Computed values

When BaCsCl<sub>3</sub> (space group Pnma, no. 62) is calculated with PBE, the formation energy is -2.4 eV/atom.
We ran r2SCAN on Ga<sub>3</sub>Li<sub>2</sub> (space group R-3m, no. 166) and found that its formation energy is -0.2 eV/atom.
When NaBeSb (space group P4/nmm) is calculated with HSEsol, the formation energy is -0.2 eV/atom.
When AlGaMn<sub>4</sub> (space group P4/mmm, no. 123) is calculated with PBEsol, the formation energy is -0.2 eV/atom.
We ran r2SCAN on CaMn2C2 (space group I4/mmm) and found that its formation energy is -0.1 eV/atom.
We ran r2SCAN on FeCrScSi<sub>2</sub> (space group Pbcm, no. 57) and found that its formation energy is -0.5 eV/atom.
When Cs<sub>4</sub>GeSi<sub>3</sub> (space group Cc, no. 9) is calculated with r2SCAN, the formation energy is -0.2 eV/atom.
When Na2Mn3F12 (space group P2) is calculated with r2SCAN+U, the formation energy is -2.8 eV/atom.
When Bi<sub>2</sub>Ag<sub>3</sub>NaO<sub>6</sub> (space group C2, no. 5) is calculated with HSE06, the formation energy is -0.7 eV/atom.
We ran PBE on BiPdAuO4 (space group C2/c) and found that its formation energy is -0.6 eV/atom.
When Co<sub>3</sub>KO<sub>6</sub> (space group C2, no. 5) is calculated with r2SCAN+U, the formation energy is -1.2 eV/atom.
When Lu<sub>2</sub>TlCl<sub>7</sub> (space group R3, no. 146) is calculated with HSE06, the formation energy is -2.1 eV/atom.